DFT results

With r2SCAN, we obtain for Zr2Ta5C7 (space group C2/m) a density of states within about 0.4 eV of the Fermi energy of 0.279 states/eV per atom. Calculations on La4PbSb2 (space group I-42d) (+0.8% biaxial strain in the (001) plane) with PBE (remark: doubtful: the average over energy may be far from the value at the Fermi level itself, and can even change the other way) yield a density of states within about 0.4 eV of the Fermi energy of 0.885 states/eV per atom. Calculations on As1 Au1 Cl1 Sb1 (space group No. 156) (P = 2 GPa) with PW91 yield a density of states within about 0.4 eV of the Fermi energy of 0.445 states/eV per atom. With AM05, we obtain for C2 Ge3 S2 (space group No. 143) a density of states within about 0.4 eV of the Fermi energy of 0.172 states/eV per atom.